Simulation summary

Zr2Zn3 in Fdd2, (100) surface, 9.3 Å film | r2SCAN+SOC (remark: doubtful: it includes the strain energy of another functional's geometry) | surface formation energy: 1.8 J/m^2
rhombohedral BaBiO3 in R-3, (11-20) surface, 9.3 Å film | vdW-DF2 | theoretical energy band gap: 0.8 eV
KCO2H (100) surface in Cmcm, 11.7 Å film | BLYP | conduction band minimum below the vacuum level: 2.2 eV
PtAg3 in Pm-3m | vdW-DF3-opt1 | DOS near E_F (about ±0.4 eV): 0.344 states/eV per atom
Pd2Ge3 in Pnma | DFT-r2SCAN | DOS near E_F (about ±0.4 eV): 0.234 states/eV per atom
MgCd4S5 in R3m | MACE-MPA-0 (machine-learned potential) | incompressibility: 52 GPa
LiSnAs in R-3m, (10-11) surface, 7.2 Å film | DFT-HSE06 | theoretical E_g^dir: 0.890 eV
Nb6O in C2/m, neutral vacancy on the niobium sublattice (V(Nb)) (site 1 of 2), 28-atom cell | DFT-r2SCAN | DOS near E_F (about ±0.4 eV): 0.805 states/eV per atom
Ga2Al4As5Sb in Cm | DFT-r2SCAN | cell parameter a: 13.49 Å | unit-cell parameter b: 4.074 Å | c: 11.51 Å
Ga3As2N in Cmc21 | DFT-r2SCAN | mean atomic volume: 18 A^3/atom
ordered In0.25Al0.75P0.75Sb0.25 (11-20) surface in R3m, 10.1 Å film | DFT-HSE06 | theoretical E_g^dir: 1.507 eV
Ti6VRh5 (010) surface in Cmmm, 6.4 Å film | DFT-HSE06 (remark: doubtful: it includes the strain energy of another functional's geometry) | surface formation energy: 2.0 J/m^2
Ag2ZnSnS4 in I-42m, Br substituting for S, 1 in 16 | DFT-HSE06 | theoretical widest gap in the density of states around E_F: 0.499 eV | theoretical HOMO-LUMO energy gap ΔE_HL: 0.000 eV
Ca3FeN3 (010) surface in Cmcm, 9.9 Å film | DFT-PBEsol | net magnetization: 0.4 μ_B/atom
V3Mo (110) surface in Fm-3m, 6.4 Å film | WC | E_vac − E_F: 4.4 eV
IrCo4Ag3 in P3m1 | DFT-r2SCAN | E_form: 0.2 eV atom⁻¹